When RuPd [P4/mmm] is calculated with PBE, the bulk modulus is 237 GPa.
When orthorhombic ordered Mg₀.₂₅Zn₀.₇₅O [I222] (at a (100) biaxial strain of -1.5%) is calculated with PBE, the length of lattice vector a is 4.545 Å, the b-axis length is 4.713 Å and the unit-cell parameter c is 9.087 Å.